First-principles data

1. beta-AlH₃: DFT-r2SCAN average Bader volume per Al atom 4.5 Å^3, average Bader volume per H atom 11.3 Å^3